| Compound | Space group | Method | Result |
|---|---|---|---|
| AuRh₃La₂Sb₄ | P4̄m2, #115 | r²SCAN | ρλ along the worst axis 48.7 ×10⁻¹⁶ Ω m² |
| AuPd₃Mn | C2/c, #15 | r²SCAN | formation energy -0.33 eV/atom |
| Mg16ZnAl12 | I-43m | r²SCAN | V/N 19.6 A^3/atom |
| In₅Ag₂Y₄ | P2/m, #10 | r²SCAN | intraband plasma frequency 3.89 eV; RMS Fermi velocity 4.66 ×10⁵ m/s; resistivity–mean free path product (ρλ) 16.2 ×10⁻¹⁶ Ω m²; smallest intraband plasma frequency 3.13 eV; largest principal value of ω_p 4.69 eV; best-axis ρλ 11.9 ×10⁻¹⁶ Ω m² |
| VAl₂GaO₆ | R3, #146 | r2SCAN+U | per-atom electron population of the occupied V(3d) states 3.1; centre of gravity of the occupied V 3d states with respect to the top of the valence band -2.16 eV; per-atom electron population of the occupied O(2p) states 5.1; centre of gravity of the occupied O 2p states with respect to the top of the valence band -4.39 eV |
| TcZrSb | I4/mmm, #139 | r²SCAN | modulus of the technetium nuclear quadrupole coupling e²Qq/h 18.5 MHz; frequency of the uppermost Tc NQR line 3.05 MHz; principal EFG component V_zz at the Sb site -3.83 ×10²¹ V/m²; (V_xx − V_yy)/V_zz at the Sb site 0.00; modulus of the antimony nuclear quadrupole coupling e²Qq/h 50.3 MHz; frequency of the uppermost Sb NQR line 15.1 MHz |
| Ti₂AgTe₄ | P1̄, #2 | r2SCAN+rVV10 | formation energy -0.66 eV/atom |
| RhInGa | P-62m | r²SCAN | spectral width of the indefinite-permittivity range 0.00 eV; mean ε2 over 800–2500 nm (interband only, no Drude term) 44 |
| GaAu₂Ba₈ | Cm, #8 | r²SCAN | per-atom electron population of the occupied Ba(5p) states 6.0; barycentre of the filled part of the Ba 5p band referenced to the Fermi energy -14.58 eV; per-atom electron population of the occupied Au(5d) states 9.8; barycentre of the filled part of the Au 5d band referenced to the Fermi energy -4.58 eV; per-atom electron population of the occupied Ga(4s) states 1.8; barycentre of the filled part of the Ga 4s band referenced to the Fermi energy -5.54 eV |
| C₂₃H₁₄N₂ | P2₁, #4 | HSE06 | computed energy band gap 2.50 eV |
| AgCu₄La₅ | P4/mmm, #123 | r²SCAN | La 5d projected DOS at the Fermi level (states/eV per La atom) 0.96; La 4f projected DOS at the Fermi level (states/eV per La atom) 0.12; Cu 3d projected DOS at the Fermi level (states/eV per Cu atom) 0.11; Ag 4d projected DOS at the Fermi level (states/eV per Ag atom) 0.063 |
| Nb2Co2Al | P4/mbm | r²SCAN | largest sphere-integrated spin magnetic moment 0.97 μ_B; avg. spin splitting (VBM − 1 eV to VBM) 0.065 eV; average spin splitting in the lowest 1 eV of unoccupied states 0.091 eV; max. current spin polarization P_max 6 % |